DFT results

crystal  symmetry  case  measured  method  remark  result
tetragonal Ti4CN(1 0 0) slab  I-4m2  film thickness 6.2 Å  -  GGA-PBEsol  -  surface energy per unit area 2.07 J/m2
huanzalaite (MgWO4)  -  (0 0 1) slab, film thickness 5.0 Å  -  GGA-PBEsol  -  CBM depth below vacuum 3.35 eV
C16 Zr2Fe(1 0 1) slab  -  film thickness 8.3 Å  -  GGA-PBEsol  -  mean density of states in a window of roughly ±0.2 eV centred on E_F 1.260 states/eV per atom
As2Se2S  -  two-dimensional (2D) nanosheet  -  GGA-PBE  doubtful: it includes the strain energy of another functional's geometry  ΔE_mix vs. isostructural 2D As2Se3 and 2D As2S3 -3.368 meV atom⁻¹
WMoO6  Pm  sheet, 1 layer  -  GGA-PBE  -  conduction-band effective mass 0.53 mₑ
YNbO4  P2/c  (010) surface, 10.8 Å film  -  PBE0@PBE  -  IP 8.65 eV
monoclinic LaLuO3(0 1 0) slab  P2_1/m  film thickness 7.5 Å  -  MACE-MPA-0 (machine-learned potential)  doubtful: the cells may differ in a second way, such as a distortion that only some of them made, so their differences needn't come from the stated change  surface energy per unit area 1.02 J/m2
rutile TiO2(1 0 0) slab  P4_2/mnm  film thickness 4.6 Å  bulk TiO2 (rutile, P42/mnm): band gap 3.05 eV (298 K)  LDA  -  calculated bandgap energy 3.09 eV
monoclinic CuAl3  C2/m  Ga_Al (next to 8 Al and 4 Cu), dopant: Ga, 2.08%  -  r²SCAN  -  mean density of states in a window of roughly ±0.4 eV centred on E_F 0.314 states/eV per atom
Ti4AuZn  C2/m  -  -  PET-OMat-S (machine-learned potential)  -  E_form -0.28 eV per atom
Ta2O5  Pbam  -  Ta2O5 (phase not stated): band gap 4.0 eV (n-type)  HSE06@PBE  -  calculated largest gap near E_F 4.760 eV; calculated HOMO-LUMO energy gap ΔE_HL 4.760 eV
rhombohedral ZnSiS3  R3m  two-dimensional (2D) nanosheet, 1 layer thick  -  PET-OMat-S (machine-learned potential)  doubtful: it includes the strain energy of another functional's geometry  E_form -0.43 eV per atom
2H β-GaSe  -  two-dimensional (2D) nanosheet, 2-layer slab  GaSe (phase not stated): electron affinity 3.35 eV  r2SCAN+D3(BJ)  -  CBM depth below vacuum 3.63 eV
wurtzite AlN(10-10) slab  -  film thickness 8.1 Å  AlN (P63mc): electron affinity 1.9 eV  HSE06@PBE  -  CBM depth below vacuum 2.72 eV
rhombohedral IrCu(11-20) slab  R-3m  film thickness 8.0 Å  -  r²SCAN  -  nearest-neighbor distance averaged over all atoms 2.555 angstrom; vertical distance between the film's topmost and bottommost nuclei 6.500 angstrom; min. internuclear distance 2.529 angstrom
D019 NbCo3(10-10) slab  -  film thickness 9.0 Å  -  r²SCAN  doubtful: it includes the strain energy of another functional's geometry  surface energy per unit area 3.01 J/m2
PtCu3  Pm-3m  (111) surface, 4.3 Å film  -  GGA-PBE  doubtful  mean density of states in a window of roughly ±0.2 eV centred on E_F 0.467 states/eV per atom
monoclinic CuGaSeTe(0 1 0) slab  Cc  film thickness 12.5 Å  -  RPBE  doubtful: it includes the strain energy of another functional's geometry  surface energy per unit area 0.23 J/m2
GeSi5N8  Pm  -  -  GGA-PBE  -  reciprocal of the direction-averaged inverse hole effective mass 1.111 mₑ
cubic Cs2LiInCl6  Fm-3m  V_Cs⁰, 30 atoms/cell  -  GGA-PBEsol  doubtful  total spin moment per cell 0.096 μ_B; largest local magnetic moment (spin contribution) 0.013 μ_B
orthorhombic ScTaFe(1 1 0) slab  Fmmm  film thickness 9.0 Å  -  GGA-PBEsol  doubtful  surface energy per unit area 2.36 J/m2
KF  Fm-3m  (001) surface, 5.3 Å film  -  WC  doubtful: it includes the strain energy of another functional's geometry  surface energy per unit area 0.17 J/m2
SnMoS4  -  two-dimensional (2D) nanosheet  -  GGA-PBEsol  -  E_vac − E_F 5.95 eV
tetragonal LaPd2Ge2  I4/mmm  Ga_Ge, dopant: Ga, 10%  -  r²SCAN  -  unit-cell edge length a 4.384 angstrom; c-axis length 10.13 angstrom; average of the 5 shortest interatomic distances from the doping site 2.531 angstrom; change in average atomic volume 0.059 %